Calculated properties

Q: What does PBEsol give for gamma-TiCu in P4/nmm (remark: doubtful: it includes the strain energy of another functional's geometry)?
A: The relative energy vs. the P6̄m2 polymorph is -244.1 meV atom⁻¹.

Task: estimate the PBEsol result for Y₂GeSiO₇ in Cm.
Answer: mh* (harmonic average over directions) 2.829 mₑ

Task: estimate the GFN1-xTB (tight binding) result for Ti₈CN₃ in C222 (ε_biax = +3% in the (001) plane).
Answer: energy difference ΔE with respect to the unstrained lattice 18.98 meV atom⁻¹ and mean biaxial stress (tension positive) 7.635 GPa

Q: What does SevenNet-l3i5 (machine-learned potential) give for Li4SnH4 in I4/m (remark: doubtful: it relaxed to a cell whose proportions differ from the given one's by over 8%)?
A: The second-order elastic constant C44 is 34.80 GPa, the Hill-averaged Poisson ratio is 0.291, the longitudinal sound velocity vl (polycrystalline) is 5.132 km s⁻¹, the transverse acoustic velocity vT in polycrystalline form is 2.784 km s⁻¹ and the Debye characteristic temperature from elastic data is 416.4 K.